{"compound": "C6H6CdN4O4", "space_group": "P-1", "system": "electrons", "method": "HSE06 + SOC", "remark": "The electrons are so heavy that they may hop rather than move in bands, which the calculation assumes", "Seebeck coefficient α for a doping density of 1e+18/cm³ at 600 K [μV K⁻¹]": -732, "Seebeck coefficient α for a doping density of 1e+19/cm³ at 600 K [μV K⁻¹]": -534, "Seebeck coefficient α for a doping density of 1e+20/cm³ at 600 K [μV K⁻¹]": -335, "Seebeck coefficient α for a doping density of 1e+21/cm³ at 600 K [μV K⁻¹]": -128}
{"compound": "zinc-blende GeSi", "space_group": "F-43m", "method": "HSE06 + SOC", "600 K intrinsic carrier concentration [per cm³]": 2.5e+15, "900 K intrinsic carrier concentration [per cm³]": 1.4e+17}
{"compound": "Sr3Ti2MoO9", "space_group": "C2/m", "method": "r2SCAN+U and PBEsol+U", "static dielectric constant ε0": 77.6}
{"compound": "SrLa2S2F4", "space_group": "I4/mmm", "system": "for T = 300 K", "method": "DFT-r2SCAN", "median mean free path of heat-carrying phonons [nm]": 25, "median group speed of heat-conducting phonon modes [km s⁻¹]": 2.8, "median relaxation time of heat-carrying phonons [ps]": 7.5}